Computed values

r²SCAN gives Ir1 Li1 Lu2 (Fm-3m, #225) an electrons per atom (filled shells, Lu 5d) of 2.2, a band centre from the Fermi level (filled shells, Lu 5d) of -2.15 eV, an electrons per atom (filled shells, Lu 4f) of 14, a band centre from the Fermi level (filled shells, Lu 4f) of -4.67 eV, an electrons per atom (filled shells, Ir 5d) of 8.0 and a band centre from the Fermi level (filled shells, Ir 5d) of -2.72 eV.
r²SCAN gives N1 Ta1 V2 (C2/m, #12) a reflectance (450 nm) of 54 %, a reflectance (550 nm) of 56 %, a reflectance (633 nm) of 56 % and a reflectance (650 nm) of 56 %.
r2SCAN+U+rVV10 predicts that Cl8 Fe2 Po1 (C2/m, #12) has an energy above hull of 120 meV/atom, a density of 3.38 g/cm³ and a formation energy with spin-orbit coupling of -0.872 eV/atom.
r2SCAN+U gives LaMn3Rh4O12 (Im-3) a mean field temperature of 26 K and a Curie Weiss temperature of -50 K.
r²SCAN predicts that Ni1 Sc2 Zn3 (R-3m, #166) has a formation energy of -0.41 eV/atom.
r²SCAN predicts that B2 Pd1 Pt2 (Cc, #9) has a shear modulus of 74.4 GPa, a Young's modulus of 201 GPa, a Poisson ratio of 0.35, a density of 14.1 g/cm³, a hydrostatic bulk modulus of 225 GPa and a universal anisotropy index of 1.2.
HSE06 gives NaAcS2 (I41/amd) a theoretical band gap of 3.52 eV.
r2SCAN+rVV10 predicts that Mg1 Se1 (P63/m, #176) has an electrons per atom (filled shells, Se 4p) of 5.4 and a band centre from the valence band top (filled shells, Se 4p) of -1.20 eV.
r²SCAN gives LaNiC (P42/mmc) a quadrupole coupling size (Ni) of 19.2 MHz, a highest NQR line (Ni) of 9.84 MHz, a field gradient Vzz (C) of -2.46 ×10²¹ V/m² and a field gradient's asymmetry (C) of 0.07.
r2SCAN+rVV10 predicts that Cd2 Eu1 Sb2 (P-3m1, #164) has a permittivity at 633 nm (ε1) of 19 and a permittivity at 633 nm (ε2) of 6.1.
r²SCAN gives Ba3 O5 Sc2 Te1 (P4/mmm, #123) an energy above hull of 0.0 meV/atom, a cohesive energy of 6.00 eV/atom, a density of 5.62 g/cm³ and a formation energy with spin-orbit coupling of -3.210 eV/atom.
r²SCAN gives Au3 Ga1 Sb1 (P21/m, #11) a permittivity at 633 nm (ε1) of -7.1 and a permittivity at 633 nm (ε2) of 19.
r²SCAN predicts that TiNiSi-type HoPdAl has a reflectance (450 nm) of 55 %, a reflectance (550 nm) of 59 %, a reflectance (633 nm) of 59 % and a reflectance (650 nm) of 60 %.
r²SCAN gives Ru2AgZn9 (P4/mmm) a resistivity times mean free path along worst axis of 24.5 ×10⁻¹⁶ Ω m².
r²SCAN predicts that C2 Si1 Zr3 (P63/mmc, #194) has a states at the Fermi level per eV per atom of its element (Zr 4d) of 0.42, a states at the Fermi level per eV per atom of its element (Si 3p) of 0.21 and a states at the Fermi level per eV per atom of its element (C 2p) of 0.068.
r²SCAN gives SrLuAgS3 (C2/m) a distance to the next valence band of 0.62 eV.